First-principles data

With PBEsol at r²SCAN's lattice, we obtain for the Cl-P pair (Cl_C–P_C) in 4H-silicon carbide (4H polytype, charge 0, Cs symmetry, local vibrational mode: the highest of 3, mainly a stretch of Si-P, in a phonon gap) (remark: its lab check passed, but had no case like this) a harmonic wavenumber of 671 cm-1.
With PBEsol at r²SCAN's lattice, we obtain for the B-Ca pair (B_Ga–Ca_Ga) in α-gallium nitride (charge 0, Cs symmetry, local vibrational mode: the 2nd highest of 9) a harmonic wavenumber of 920 cm-1.